Calculated properties

- SnGa3V12 [Pmmm], neutral antisite vanadium on the gallium sublattice (site 1 of 2), 32-atom cell, from the pure elements: r2SCAN+SOC defect formation energy 0.48 eV
- GaMgNO [Pca2_1], (100) facet, 14.0 Å film: MACE-MPA-0+D3(BJ) (machine-learned potential) surface energy 1.74 J/m²
- ZnNi2SrF8 [Cmmm], (010) facet, 10.5 Å film: WC largest spin moment on one atom 1.693 μB
- ordered GeS0.125Se0.375Te0.5 [Pm], P_{Te} (site 4 of 4), 1 in 8: r2SCAN+rVV10 lattice constant a 8.346 Å, lattice constant b 3.976 Å, lattice constant c 11.66 Å, mean distance from the doped site to its 6 nearest neighbours 2.761 Å, change in volume per atom -3.249 %
- SrAuSbSe3 [P21/m], Y substituting for Sr, 1 in 4: DFT (PBEsol) substitution energy -0.14 eV
- PtFe3 [P6_3/mmc], (0001) facet, 14.9 Å film: DFT (PBEsol) surface energy 2.18 J/m²
- Co4Fe3 [R-3m]: HISS density of states within about 0.4 eV of the Fermi level 0.180 states/eV per atom, spin polarisation near the Fermi level -4.44 %, largest spin moment on one atom 3.281 μB
- CaSrGe [F-43m], (110) facet, 13.0 Å film: HSE06 hybrid DFT ionization potential 3.30 eV
- IrZr6Sb2 [P31m], neutral V_{Zr} (13-fold site), 27-atom cell: DFT (PBEsol) density of states within about 0.4 eV of the Fermi level 0.921 states/eV per atom
- CaHOF [Pmn2_1]: HISS theoretical band gap 7.91 eV
- YLaS3 [P2_1/m], (010) facet, 11.9 Å film: DFT (PBEsol) theoretical smallest direct gap 1.297 eV
- Ca2Zn2In [P4/mbm], Sn substituting for In, 1 in 6: DFT-LDA density of states within about 0.4 eV of the Fermi level 0.603 states/eV per atom
- Al2In2N3P [Pm]: TASK density of states within about 0.4 eV of the Fermi level 0.021 states/eV per atom
- Pb3S2Se [Immm], (100) surface, 10.5 Å film: DFT-LDA (remark: doubtful: it includes the strain energy of another functional's geometry) surface energy 0.64 J/m²
- NbSe2I2, sheet: SCAN+rVV10 electron affinity 4.11 eV
- RhRuLaAs2 [I-4m2], neutral Ru_{i}, 25-atom cell: HISS density of states within about 0.4 eV of the Fermi level 0.349 states/eV per atom
- CuPdSrAsSb [P4/nmm], (100) facet, 9.0 Å film: HSE06 hybrid DFT theoretical band gap 0.00 eV
- SnTiSSe3, neutral Sn_{Se} (site 4 of 6) in a sheet, 36-atom cell: HSE12s density of states within about 0.4 eV of the Fermi level 0.195 states/eV per atom
- ordered PtSe1.8Te0.2 [P1], Fe_{Pt} (site 5 of 5), 1 in 10: PET-OMat-S (machine-learned potential) (remark: doubtful: it includes the strain energy of another functional's geometry) substitution energy 0.72 eV
- SnC5Si2 [I-4]: RPA@r2SCAN energy of formation 0.45 eV per atom
- In2CuCo [P4/mmm], neutral In_{Co}, 32-atom cell: DFT (PBEsol) density of states within about 0.4 eV of the Fermi level 0.435 states/eV per atom, spin polarisation near the Fermi level -1.29 %, net spin moment of the cell 1.164 μB, largest spin moment on one atom 0.715 μB
- ordered InP0.75As0.25 [R3m], (11-20) facet, 8.4 Å film: r2SCAN meta-GGA ionization potential 5.38 eV
- Sc2SbS [R-3m], O_{S}, 1 in 7: DFT (PBEsol) density of states within about 0.4 eV of the Fermi level 0.489 states/eV per atom
- ordered Cu2CdSi0.5Ge0.5Se2Te2 [P1]: r2SCAN0 (remark: doubtful: it includes the strain energy of another functional's geometry) energy of mixing from Cu2CdSiSe2Te2 and Cu2CdGeSe2Te2 in the C2 structure 0.486 meV/atom
- Ni6Y2B [Fm-3m]: r2SCAN+rVV10 volume 12.9 Å³ per atom
- Ag2MnCr2S6 [C2/m], (010) surface, 5.1 Å film: HISS net moment 0.82 μB per atom
- CuRh5Y6 [Cmmm], (010) facet, 21.5 Å film: DFT-LDA density of states within about 0.2 eV of the Fermi level 0.562 states/eV per atom
- YMn2Ga4 [I4/mmm], (101) surface, 12.1 Å film: HSE06 hybrid DFT work function 4.42 eV
- RhCs3F6 [R-3], Ba_{Cs} (site 1 of 2), 1 in 9: r2SCAN meta-GGA substitution energy -1.53 eV
- TiZr2N [Immm], (100) facet, 6.6 Å film: r2SCAN meta-GGA density of states within about 0.2 eV of the Fermi level 1.048 states/eV per atom
- In3Zn8La3 [C2/m], neutral La_{In} (8-fold site), 28-atom cell, from the pure elements: HSE06 hybrid DFT (remark: doubtful: it includes the strain energy of another functional's geometry) defect formation energy 1.11 eV
- Mn4Cr3 [I4/mmm]: DFT (PBEsol) elastic constant C33 470.3 GPa, elastic constant C44 120.5 GPa, Poisson's ratio (Hill average) 0.305, longitudinal speed of sound in a polycrystal 7.511 km/s, transverse speed of sound in a polycrystal 3.976 km/s, elastic Debye temperature 599.9 K